According to DFT (LDA), MoWSeTe₃ (Pm) (remark: doubtful: it includes the strain energy of another functional's geometry) has a formation energy of -0.27 eV per atom.
At the r2SCAN+rVV10 level, a nanosheet of ReZrS₄ (C2/m) (1-layer-thick film) shows a formation energy of -1.04 eV per atom.